| compound | space group | method | remark | alloy formation enthalpy from the Cmmm parent compounds Ba3SrO4 and Pb3SrO4 [meV per atom] |
|---|---|---|---|---|
| Ba2PbSrO4 | Cmmm | DFT (PBEsol) | doubtful: the cell and its end members may not have kept one structure | -7.752 |